PBEsol gives ordered HfZr0.5Ti1.5CN2 (Amm2) (remark: doubtful: it includes the strain energy of another functional's geometry) an energy of mixing from HfZr2CN2 and HfTi2CN2 in the I4mm structure of 38.45 meV/atom. PBE predicts that Hf2Zr3TiC2N4 (Amm2) has an energy of mixing from HfZr2CN2 and HfTi2CN2 in the I4mm structure of 31.06 meV/atom.